Formula  Case  Theory  Remark  Log10 of the equilibrium fractional coverage by the intact molecule, ignoring reactions (250 °C)
bare Mo(110)  tricarbonyl(cycloheptatriene)molybdenum adsorbed on a full inhibitor layer of butanethiol (bound by BuSH → C4H9S* + ½ H2; 5.9 per nm²), 1.54 nm² cell, gas at 10 Pa  transition-state theory on r2SCAN+rVV10  not checked against measurements; with estimated vibrations  -10.2
amorphous SiO$_2$ film surface with an areal OH density of 4.1/nm²  tricarbonyl(trimethylenemethane)ruthenium adsorbed on a full inhibitor layer of methanesulfonic acid (bound by MeSO3H + OH* → CH3SO3* + H2O; 3.4 per nm²), less one molecule per cell,, 1.45 nm² cell, gas at 10 Pa  transition-state theory on HSE06-D3(BJ)//r2SCAN+rVV10  not checked against measurements; one patch of a glass that a learned potential made; the slab has a lower form; with estimated vibrations  -5.9
clean W(110) surface  tetraisopropoxohafnium adsorbed on a full inhibitor layer of butanethiol (bound by BuSH → C4H9* + S* + ½ H2; 2.7 per nm²), less one molecule per cell,, 1.48 nm² cell, gas at 10 Pa  transition-state theory on optB88-vdW//r2SCAN+rVV10  not checked against measurements; with estimated vibrations  0.0
clean Ru(0001) surface  H2O adsorbed on a full inhibitor layer of butylamine (bound by BuNH2 → C4H10N* + ½ H2; 2.5 per nm²), 1.57 nm² cell, gas at 10 Pa  transition-state theory on rev-vdW-DF2//r2SCAN+rVV10  r2SCAN+rVV10 missed its lab check on layers' densities and losses  -5.5
β-Si$_3$N$_4$(0001) surface with OH and NH densities of 6.0 and 6.0 nm⁻², respectively  bis(acetylacetonato)dioxomolybdenum adsorbed, 1.50 nm² cell, gas at 10 Pa  transition-state theory on ωB97M-V//r2SCAN+rVV10  not checked against measurements; the slab has a lower form  -3.0
pristine TiN(100)  HfCl4 adsorbed on a full inhibitor layer of acetic acid (bound by AcOH → C2H3O2* + ½ H2; 5.6 per nm²), 1.78 nm² cell, gas at 10 Pa  transition-state theory on r2SCAN+rVV10  not checked against measurements; with estimated vibrations  -9.7